Simulation summary

[r2SCAN] amorphous 4:2:3 indium-gallium-zinc oxide, In atom (bonded to 5 O; to 6 O without the defect; 2.57 Å from the defect) at an O vacancy holding one H (charge -1; as H on metal; the missing O was bonded to 1 In, 1 Ga and 1 Zn; nearest metals Ga at 1.8 Å, Zn at 2.5 Å, In at 2.6 Å, Zn at 3.0 Å and In at 3.5 Å) (remark: not checked against measurements; a learned potential made the glass; it may ionize in a larger cell; metals trap two of the electrons, and in HSE06 such forms are almost never as stable as charge +1; without the cell's charged background, about 0.2 eV higher per unit of positive charge; with the core hole its sign may differ): In 1s binding energy shift in the initial-state approximation, relative to the In mean in the pristine film = 0.48 eV, initial-state In 1s core-level binding energy shift relative to the same atom in the defect-free structure = 0.25 eV
[r2SCAN] amorphous 5:1:6 indium-gallium-zinc oxide, In atom (bonded to 5 O; 3.60 Å from the defect) at an O vacancy (charge 0; the missing O was bonded to 3 In; nearest metals In at 1.5 Å, In at 2.2 Å, In at 2.6 Å, In at 3.5 Å and Zn at 3.5 Å) (remark: not checked against measurements; a learned potential made the glass; includes a lasting rearrangement of the glass; with the core hole its sign may differ): In 1s binding energy shift in the initial-state approximation, relative to the In mean in the pristine film = 0.14 eV, initial-state In 1s core-level binding energy shift relative to the same atom in the defect-free structure = -0.24 eV
[r2SCAN] amorphous indium zinc oxide with an atomic In:Zn ratio of 1:1, In atom (bonded to 5 O; 3.49 Å from the defect) at an O vacancy with one H 4.2 Å away (charge +1; as H on metal; the missing O was bonded to 3 In and 1 Zn; the metals nearest to the vacant site are In at 2.0 Å, In at 2.3 Å, In at 2.5 Å, Zn at 2.6 Å and Zn at 2.6 Å) (remark: not checked against measurements; a learned potential made the glass; without the cell's charged background, about 0.2 eV higher per unit of positive charge; with the core hole its sign may differ): In 1s binding energy shift in the initial-state approximation, relative to the In mean in the pristine film = 0.13 eV, initial-state In 1s core-level binding energy shift relative to the same atom in the defect-free structure = -0.19 eV
[r2SCAN] amorphous 2:1:1 indium-gallium-zinc oxide, In atom (bonded to 7 O; 2.98 Å from the defect) at an O vacancy holding one H (charge -1; as H on metal; the missing O was bonded to 3 In and 1 Zn; nearest metals In at 1.8 Å, In at 2.1 Å, Zn at 2.2 Å, In at 2.3 Å and Ga at 3.2 Å) (remark: not checked against measurements; a learned potential made the glass; it may ionize in a larger cell; metals trap two of the electrons, and in HSE06 such forms are almost never as stable as charge +1; without the cell's charged background, about 0.2 eV higher per unit of positive charge; with the core hole its sign may differ): In 1s binding energy shift in the initial-state approximation, relative to the In mean in the pristine film = 0.13 eV, initial-state In 1s core-level binding energy shift relative to the same atom in the defect-free structure = -0.01 eV
[r2SCAN] amorphous In-Zn oxide (In:Zn = 5:1), In atom (neighbours O at 2.07, 2.08, 2.35 and 2.41 Å; H at 1.81 Å; nearest metal In at 3.22 Å; 1.81 Å from the defect) at an O vacancy with one H 2.8 Å away (charge -1; as H on metal; the missing O was bonded to 2 In and 1 Zn; the metals nearest to the vacant site are In at 1.8 Å, Zn at 1.9 Å, In at 2.5 Å, Zn at 2.7 Å and In at 3.6 Å) (remark: not checked against measurements; a learned potential made the glass; it may ionize in a larger cell; metals trap two of the electrons, and in HSE06 such forms are almost never as stable as charge +1; without the cell's charged background, about 0.2 eV higher per unit of positive charge; with the core hole its sign may differ): In 1s binding energy shift in the initial-state approximation, relative to the In mean in the pristine film = 0.40 eV, initial-state In 1s core-level binding energy shift relative to the same atom in the defect-free structure = 0.03 eV
[r2SCAN] amorphous In-Ga-Zn oxide (In:Ga:Zn = 3:1:1), In atom (bonded to 5 O; 3.74 Å from the defect) at an O vacancy holding two H (charge +2; as one H on metal and a hydroxyl; the missing O was bonded to 3 In and 1 Zn; nearest metals In at 2.1 Å, In at 2.2 Å, Zn at 2.7 Å, In at 2.7 Å and Zn at 2.9 Å) (remark: not checked against measurements; a learned potential made the glass; without the cell's charged background, about 0.2 eV higher per unit of positive charge; with the core hole its sign may differ): In 1s binding energy shift in the initial-state approximation, relative to the In mean in the pristine film = 0.19 eV, initial-state In 1s core-level binding energy shift relative to the same atom in the defect-free structure = 0.18 eV
[r2SCAN] amorphous In-Ga-Zn oxide (In:Ga:Zn = 1:1:4), In atom (bonded to 5 O; 2.55 Å from the defect) at interstitial H (charge +1; as a hydroxyl; nearest metals Zn at 2.4 Å, In at 2.5 Å, Zn at 2.5 Å, In at 2.6 Å and Zn at 2.7 Å) (remark: not checked against measurements; a learned potential made the glass; includes a lasting rearrangement of the glass; without the cell's charged background, about 0.2 eV higher per unit of positive charge; with the core hole its sign may differ): In 1s binding energy shift in the initial-state approximation, relative to the In mean in the pristine film = -0.16 eV, initial-state In 1s core-level binding energy shift relative to the same atom in the defect-free structure = 0.15 eV
[r2SCAN] amorphous In-Ga oxide (In:Ga = 2:1), In atom (bonded to 5 O; 2.52 Å from the defect) at interstitial H (charge -1; as a hydroxyl; nearest metals Ga at 2.4 Å, In at 2.5 Å, In at 2.6 Å, In at 2.6 Å and In at 2.9 Å) (remark: not checked against measurements; a learned potential made the glass; it may ionize in a larger cell; metals trap two of the electrons, and in HSE06 such forms are almost never as stable as charge +1; without the cell's charged background, about 0.2 eV higher per unit of positive charge; with the core hole its sign may differ): In 1s binding energy shift in the initial-state approximation, relative to the In mean in the pristine film = 0.12 eV, initial-state In 1s core-level binding energy shift relative to the same atom in the defect-free structure = 0.16 eV
[r2SCAN] amorphous 3:2:1 indium-gallium-zinc oxide, In atom (bonded to 5 O; 3.30 Å from the defect) at interstitial H (charge -1; as H on metal; nearest metals Zn at 1.7 Å, In at 1.8 Å, In at 2.6 Å, In at 3.3 Å and Ga at 3.7 Å) (remark: not checked against measurements; a learned potential made the glass; usually not the lowest form at this charge; without the cell's charged background, about 0.2 eV higher per unit of positive charge; with the core hole its sign may differ): In 1s binding energy shift in the initial-state approximation, relative to the In mean in the pristine film = -0.21 eV, initial-state In 1s core-level binding energy shift relative to the same atom in the defect-free structure = -0.53 eV
[r2SCAN] amorphous In-Ga oxide (In:Ga = 3:1), In atom (bonded to 5 O; 3.51 Å from the defect) at an O vacancy holding two H (charge +2; as one H on metal and a hydroxyl; the missing O was bonded to 2 In and 2 Ga; nearest metals Ga at 1.8 Å, In at 2.4 Å, Ga at 2.4 Å, In at 2.4 Å and Ga at 3.4 Å) (remark: not checked against measurements; a learned potential made the glass; without the cell's charged background, about 0.2 eV higher per unit of positive charge; with the core hole its sign may differ): In 1s binding energy shift in the initial-state approximation, relative to the In mean in the pristine film = 0.48 eV, initial-state In 1s core-level binding energy shift relative to the same atom in the defect-free structure = 0.09 eV
[r2SCAN] amorphous indium zinc oxide with an atomic In:Zn ratio of 2:1, In atom (bonded to 6 O; 3.32 Å from the defect) at an O vacancy holding one H (charge -1; as H on metal; the missing O was bonded to 3 In; nearest metals In at 1.7 Å, In at 1.9 Å, In at 2.2 Å, In at 3.3 Å and In at 3.7 Å) (remark: not checked against measurements; a learned potential made the glass; it may ionize in a larger cell; metals trap two of the electrons, and in HSE06 such forms are almost never as stable as charge +1; without the cell's charged background, about 0.2 eV higher per unit of positive charge; with the core hole its sign may differ): In 1s binding energy shift in the initial-state approximation, relative to the In mean in the pristine film = 0.01 eV, initial-state In 1s core-level binding energy shift relative to the same atom in the defect-free structure = -0.10 eV
[r2SCAN] amorphous 4:1:1 indium-gallium-zinc oxide, In atom (with a share of the trapped electrons; neighbours O at 2.19, 2.22, 2.38 and 2.50 Å; nearest metal Ga at 2.70 Å; 1.72 Å from the defect) at an O vacancy holding one H (charge -1; as H on metal; the missing O was bonded to 2 In, 1 Ga and 1 Zn; nearest metals In at 1.7 Å, Ga at 1.8 Å, Zn at 2.3 Å, In at 2.5 Å and Zn at 3.8 Å) (remark: not checked against measurements; a learned potential made the glass; metals trap two of the electrons, and in HSE06 such forms are almost never as stable as charge +1; without the cell's charged background, about 0.2 eV higher per unit of positive charge; with the core hole its sign may differ): In 1s binding energy shift in the initial-state approximation, relative to the In mean in the pristine film = 0.73 eV, initial-state In 1s core-level binding energy shift relative to the same atom in the defect-free structure = 0.30 eV